Calculated properties

## W2ScNaO8 [P-3m1]
HSE results
ΔHf: -2.5 eV per atom

## ordered PbS0.5Te0.5 [R3m], (0001) plane strained biaxially by -1%
r²SCAN results
relative change in the (0001) interplanar spacing: 1.053 %

## GeBi2Se2Te2 [R-3m]
r²SCAN results
density of electronic states g(E) within roughly 0.2 eV on either side of the Fermi level: 0.398 states/eV per atom

## Sc3Ni2Cu [P-3m1], -2.4% biaxial strain in the (0001) plane
HSE results
computed Eg: 0.0 eV

## CoRb2F6 [Fm-3m], fixed Cs2CoF6 cell
r²SCAN results
average nearest-neighbor distance: 2.149 Å
avg. NN distance at the Rb site (12 neighbors): 3.171 Å

## CuRhMg5 [P4/mmm]
GGA-PBEsol results
remark: without LO-TO splitting
highest Γ-point phonon frequency: 321 1/cm

## Rh8Ge [I4/mmm]
r2SCAN+rVV10 results
atomic volume: 14 Å³/atom

## Zr8Au4Zn3Hg [Immm]
GGA-PBEsol results
a-axis lattice constant: 6.034 Å
unit-cell edge length b: 8.273 Å
c lattice constant: 11.97 Å
calculated density: 10.64 g cm⁻³
average nearest-neighbor distance: 2.929 Å

## ordered InP0.375Sb0.625 [C222]
GGA-PBEsol results
computed Eg: 0.0 eV

## SnHfO4 [Pmn21], under uniaxial strain of +1% in the [001] direction
DFT-LDA results
ΔE vs. the undeformed cell: 0.403 meV/atom
longitudinal stress in uniaxial tension (+) or compression (−): 1.091 GPa

## Zn4S2SeTe [Pm]
PET-OMAD-S (machine-learned potential) results
G_Hill: 29.02 GPa
E_VRH: 75.51 GPa
Poisson's ratio (Voigt–Reuss–Hill average): 0.301
longitudinal sound speed in the polycrystalline material: 4.514 km s⁻¹
speed of sound (shear waves, polycrystal): 2.409 km s⁻¹
Debye temperature from elastic constants: 285.6 K

## ordered CaAl1.5Ga2.5 [Pm]
PET-OMAD-S (machine-learned potential) results
lowest optical phonon frequency at Γ (imaginary shown as negative): 29.23 1/cm